| crystal | space group | theory | mean distance from the Ti site to its first shell of neighbours [Å] |
|---|---|---|---|
| monoclinic Ti₃Co₂Ge₄ | No. 12 | GGA-PBEsol | 2.768 |